- rutile titanium(IV) oxide, chromium replacing titanium, spin-1/2 center with charge +1 and roughly C1 symmetry: DD-PBE0 on HSE06 geometries net spin on all the Cr atoms 1.08 electrons, net spin on all the O atoms -0.13 electrons, net spin on all the Ti atoms 0.04 electrons
- the reaction Al(CH3O)Cl* → AlCl* + CH3O* on Al-terminated D023-ZrAl3(110): optB88-vdW//rev-vdW-DF2 (remark: this method puts whole depositions too far uphill) reaction energy (each species adsorbed separately) 0.39 eV
- rearranged form of bare monoclinic ZrO2(001), after adsorbing 0.9 HCl per nm², reaction HCl(g) → HCl(surface, split or whole), 1.07 nm² cell: r2SCAN+rVV10 (remark: not checked against measurements) mean reaction energy (from zero up to this coverage) -2.86 eV
- layered hexagonal (held flat) GaN with Zn on 12.5% of the cation sites and W on 4.17% of the cation sites, stress-free, one quasi-random Ga40Zn6W2N48 cell: DFT-PBEsol (remark: not checked against measurements) lattice constant a 3.319 Å, lattice constant c 4.750 Å
- bare GeO2(110) in the rutile structure, ordered monolayer of the thiol C10H5F17S (R-SH → RS* + H*, R = 1H,1H,2H,2H-perfluorodecyl, H* on a surface anion), areal density 2.8 nm⁻², 1-molecule supercell: optB88-vdW on rev-vdW-DF2 geometries (remark: not checked against measurements; sensitive to the slab's thickness) reaction energy per molecule (from the uncoated surface and the gas, negative if favourable) -2.67 eV
- amorphous In-Ga-Zn oxide (In:Ga:Zn = 2:1:2), O atom (bonded to 1 In, 1 Ga and 2 Zn; 3.32 Å from the defect) at an O vacancy holding two H (charge +2; as one H on metal and a hydroxyl; the missing O was bonded to 2 In and 1 Zn; nearest metals In at 1.8 Å, Zn at 2.5 Å, Zn at 2.7 Å, In at 2.8 Å and Zn at 3.2 Å): DFT-r2SCAN (remark: not checked against measurements; a learned potential made the glass; the structure isn't a minimum in HSE06; includes a lasting rearrangement of the glass; without the cell's charged background, about 0.2 eV higher per unit of positive charge; with the core hole its sign may differ) initial-state O 1s binding-energy shift (relative to its element's mean in the defect-free film) 0.27 eV, initial-state O 1s binding-energy shift (relative to the same atom without the defect) -0.14 eV
- AlCTi2 in P6_3/mmc, MAX phase, uniaxial tension along [0001], all other stress components relaxed: DFT-r2SCAN transverse strain (along [2-1-10], at 1% tensile strain) -0.1 %, transverse strain (along [2-1-10], at 2.5% tensile strain) -0.4 %, transverse strain (along [2-1-10], at 5% tensile strain) -0.6 %, transverse strain (along [2-1-10], at 7.5% tensile strain) -0.9 %, transverse strain (along [2-1-10], at 10% tensile strain) -1.2 %, transverse strain (along [2-1-10], at 12.5% tensile strain) -1.6 %
- α-aluminum(III) oxide in R-3c, mercury replacing aluminum, charge +1, spin 1, about C3 symmetry, nucleus: Al with 6 O at 1.82 to 1.97 Å, 2.9 Å from the atom with the most spin, mean of 3 alike: DD-PBE0 on HSE06 geometries (remark: the isotropic part lacks core polarization) isotropic ²⁷Al hyperfine coupling a -5.62 MHz, axial ²⁷Al hyperfine coupling b (A∥ = a + 2b) 0.29 MHz
- H abstraction from CH3CH2OH* to give CH2CH2OH* and H* on Mo(110) bearing 1.7 PhEt per nm², 1.75 nm² cell, PhEt: ethylbenzene: r2SCAN+rVV10//rev-vdW-DF2 (remark: the same calculation in rev-vdW-DF2 missed its lab check on clean surfaces' barriers; the search may have missed a lower arrangement of the layer) activation barrier from the adsorbed reactant 0.69 eV, reverse activation barrier from the separately adsorbed products 1.29 eV
- interstitial Ni in a-SiCN:H with 21 at.% H, mean over the most stable site of each cell: DFT-r2SCAN (remark: not checked against measurements; the glass is a bond-switching model; the guest binds to a flaw of the glass in some cells; charge or spin leaves the guest in some cells; inside a band) transition level above valence band (+3/+2) -0.29 eV
- H adatom on Ru(0001) precovered with 12.6 Si atoms per nm², 1.59 nm² surface supercell: rev-vdW-DF2 (remark: an adsorbed state may be short-lived; the layer has a lower arrangement that the search missed; the search may have missed a lower arrangement of the layer) net Bader charge on the adsorbate -0.63 e, work function change on adsorption -0.03 eV, highest harmonic wavenumber of the adsorbate 2077 cm-1
- Al(C2H5)3 on Al-terminated γ-TiAl(110) with 17.5 F nm⁻² preadsorbed, 1.37 nm² surface supercell: optB88-vdW//rev-vdW-DF2 (remark: the same calculation in rev-vdW-DF2 missed its lab check on clean surfaces; the surface itself rearranges; an adsorbed state may be short-lived; it may split as it lands; the layer has a lower arrangement that the search missed; the search may have missed a lower arrangement of the layer; may include a further rebuilding of the surface; it binds differently on the clean surface) change in adsorption energy from the clean surface (positive if weaker) -0.29 eV
- x = 1.75 composition of a-SiOₓ modeled by Si40O70, one HF molecule, at one cell's bottleneck, in a ring of 8 Si and 7 O atoms, centred 2.48 Å from the nearest atom of the undisturbed glass, closest contact H to O 1.66 Å: r2SCAN+rVV10 (remark: not checked against measurements; the glass is a bond-switching model) barrier to permeation (highest point of the easiest path through the glass, relative to the free gas) -0.20 eV, barrier to diffusion (highest point of the easiest path through the glass, relative to the lowest site) 0.35 eV, zero-point correction to the barrier to permeation 0.08 eV
- isolated Nb atom on pristine Pnma-NiSi(010) (b < a, c): r2SCAN+rVV10 (remark: the thin slab distorts; the surface is metastable, as it has a lower form) distance to the nearest Si atom (at the easiest hop's saddle) 2.41 Å, height above the clean surface's outermost atom (at the easiest hop's saddle) 1.51 Å, Bader charge (at the easiest hop's saddle) 0.66 e, magnitude of its Hirshfeld spin moment (at the easiest hop's saddle) 2.02 μB
- clean CoSi2(111) surface with Si–Co–Si trilayer termination, Mo atom (bonded to O and 4 Cl, and to Si and Co of the surface) of intact adsorbed MoOCl4, areal coverage of 0.91 per square nanometer: r2SCAN ΔSCF on r2SCAN+rVV10 geometries (remark: its lab check passed, but had no case like this; partly dissociated, with a bond stretched by over 18%; its calibration, in a metal, may not carry over; at best metastable, as a reacted form is lower; about the mean of a spin-split line; less sure for a transition metal in a compound) core-level Mo 3d5/2 binding energy (from the Fermi level, calibrated to one measured line) 228.46 eV
- the aqueous cleavage of the Si-O bond of SiH2(GeH3)-OH (a cluster model of SiGe) by F⁻, 3 further explicit waters, etchant at 1 mol/L, associative path: LC-ωPBE-D3(BJ)/SMD//B3LYP-D4 (remark: this method missed its lab check) Gibbs energy of the reactant complex relative to the separated reactants (25 °C) 23.9 kJ/mol, Gibbs energy of the intermediate relative to the separated reactants (adduct, 25 °C) 38.1 kJ/mol
- amorphous phase of In-Ga-Zn-O with 1:3:6 cation stoichiometry, In atom (bonded to 6 O at 2.11 to 2.32 Å), quenched structure 6, no defects: DFT-r2SCAN (remark: such values missed their lab check, which had only other elements; a learned potential made the glass; the sign means little, as η is near 1) quadrupole coupling C_Q of ¹¹⁵In -161 MHz, field-gradient asymmetry η 0.96
- thermal Ni(EtCp)2/NH3 ALD of Ni on Ni(111), doses: 10 Pa for 2 s then 100 Pa for 10 s, with 5 s purges: a mean-field microkinetic model on rev-vdW-DF2 (worse than guessing on published processes) (remark: this model missed its lab check; the model has no sink for the precursor's carbon, so any that stays limits growth; saturation is unsure, as dense layers rebuild the surface; rests on which adsorbates are assumed to crowd each other; the precursor may go on decomposing, so the real window may end far lower; the film may be impure) lowest temperature of the ALD window (scanned from 50 to 400 °C) 375 °C
- wurtzite gallium mononitride in P6_3mc, defect pair of aluminum replacing gallium and calcium replacing gallium, charge +1, spin 1, about C1 symmetry, nucleus: Ga with 4 N at 1.92 to 1.96 Å, 1.96 Å from the atom with the most spin, mean of 2 alike: PBEsol on HSE06 geometries (remark: the isotropic part lacks core polarization) isotropic ⁶⁹Ga hyperfine coupling a -29.2 MHz, axial ⁶⁹Ga hyperfine coupling b (A∥ = a + 2b) 1.13 MHz
- AlI3 + AlI3 fragmentation channel of gas-phase (AlI3)2: CCSD(T)//ωB97X-D3(BJ) (remark: not checked against measurements) bond dissociation energy at 0 K 0.97 eV
- cubic indium monophosphide in F-43m, defect pair of magnesium replacing indium and oxygen replacing phosphorus, energetically preferred configuration in each charge state: DFT-HSE06 relaxation volume (charge 0) -26.5 Å³, slope of the formation energy with tensile biaxial strain in the (001) plane (charge 0) 107 meV/%, slope of the formation energy with tensile strain under uniaxial stress along [110] (charge 0, minimum over orientations) 52 meV/%, slope of the formation energy with tensile strain under uniaxial stress along [110] (charge 0, maximum over orientations) 54 meV/%
- gas-phase ion-pair formation e⁻ + BCl(NMe2) → BCl⁻ + NMe2⁺ (rearranged) + e⁻: B2GP-PLYP-D3(BJ)//ωB97X-D3(BJ) (remark: not checked against measurements) thermochemical threshold energy at 0 K 9.59 eV
- gaseous ZrCp(NMe2)2, name: (cyclopentadienyl)bis(dimethylamido)zirconium: G0W0@ωB97X-D3(BJ)//ωB97X-D3(BJ) (remark: not checked against measurements) binding energy of occupied level 25 (counted from the highest, with levels of like energy grouped) 35.4 eV
- ZrSiO4 in I41/amd, P on Si's site next to Y on Zr's site, in its lowest form at each charge: HSEsol (remark: not checked against measurements) relaxation volume (charge +1, Fermi level at the valence band top) 6.6 Å³, relaxation volume (charge +1, Fermi level at the conduction band bottom) 10.6 Å³
- AlMo3 in Pm-3n, cobalt replacing aluminum, rich limits from the elemental reference phases or the onset of spontaneous vacancy formation, neglecting secondary compound phases: PBEsol on r2SCAN geometries (remark: not checked against measurements) solution energy (Mo-rich, Co from bulk Co) 0.50 eV, solution energy (Al-rich, Co from bulk Co) 1.45 eV
- amorphous ternary oxide containing gallium and zinc in a mole ratio of 5 to 1, O atom (bonded to 2 Ga and 1 Zn; 3.06 Å from the defect) at interstitial H (charge +1; as a hydroxyl; nearest metals Ga at 2.4 Å, Ga at 2.5 Å, Ga at 2.7 Å, Ga at 3.1 Å and Ga at 3.4 Å): DFT-r2SCAN (remark: such values missed their lab check; a learned potential made the glass; includes a lasting rearrangement of the glass) quadrupole coupling C_Q of ¹⁷O 5.46 MHz, field-gradient asymmetry η 0.24
- hydroxylated wz-ZnO(0001) (5.6 μ-OH nm⁻²), surface Zn atom (bonded to 4 O; 1.2 Å below the adsorbate-free surface's top heavy atom; one of 4 alike) beside reacted Si2Cl6 (split into Cl5Si2 (on O) and Cl (on Zn)), areal coverage of 0.92 per square nanometer: HSE06 ΔSCF on r2SCAN+rVV10 geometries (remark: its lab check passed, but had no case like this; the slab has an unscreened polarization field; the slab's own field lowers the top's lines by roughly 0.2 eV against the substrate's; other products may be lower) core-level Zn 2p3/2 binding-energy shift (relative to the substrate's own line) 0.44 eV
- amorphous ternary oxide containing indium and zinc in a mole ratio of 5 to 1, O atom (bonded to 4 In; 3.04 Å from the defect) at an O vacancy holding two H (charge +2; as one H on metal and a hydroxyl; the missing O was bonded to 2 In and 1 Zn; nearest metals Zn at 1.8 Å, In at 2.2 Å, In at 2.5 Å, In at 3.4 Å and In at 3.4 Å): DFT-r2SCAN (remark: such values missed their lab check; a learned potential made the glass) quadrupole coupling C_Q of ¹⁷O 2.06 MHz, field-gradient asymmetry η 0.75
- amorphous phase of In-Ga-Zn-O with 5:1:6 cation stoichiometry, O atom (bonded to 3 In and 1 Zn; 3.12 Å from the defect) at an O vacancy holding two H (charge +2; as one H on metal and a hydroxyl; the missing O was bonded to 4 Zn; nearest metals Zn at 1.9 Å, Zn at 1.9 Å, Zn at 2.0 Å, Zn at 2.0 Å and Ga at 3.6 Å): LAK on r2SCAN geometries (remark: such values missed their lab check; a learned potential made the glass; the sign means little, as η is near 1) quadrupole coupling C_Q of ¹⁷O 1.86 MHz
- wurtzite beryllium monoxide in P6_3mc, silver replacing beryllium: DFT-HSE06 (remark: less sure for a partly filled d or f shell; a charge may not be stable; the carriers may be the host's own; the host's gap may be too narrow) transition level above valence band (+2/+1) 0.29 eV, transition level below conduction band (+2/+1) 9.28 eV
- monolayer of SnS-type SnSiSe2 whose upper sublayer holds Si and Se and whose lower sublayer holds Sn and Se, geometry optimization started from a polar phase: r2SCAN+rVV10 (remark: not checked against measurements; the polarization's branch is taken from another method; another form is lower than the polar one) in-plane 2D polarization 495 pC/m, effective charge of a metal atom over its polar displacement 4.4 e
- Al(CH3)2Cl adsorbed on Al-terminated θ-CuAl2(001) precovered with 1.1 iPr-amd per nm², 1.83 nm² cell, iPr-amd: N,N'-diisopropylacetamidinate: rev-vdW-DF2 (remark: this method missed its lab check on clean surfaces; the clean surface's cell may differ in width) change in adsorption energy from the clean surface (positive if weaker) -0.03 eV